When dissolved hydrogen in copper containing 100 parts per million titanium at 290 °C is calculated with PBE with harmonic transition-state theory and trapping, the log10 of the permeability in mol/(m s Pa^½) is -14.08.
When hydrogen in tungsten with a vacancy concentration of 11 ppm at 480 °C is calculated with PBE with harmonic transition-state theory and trapping, the log10 of the permeability in mol/(m s Pa^½) is -15.10.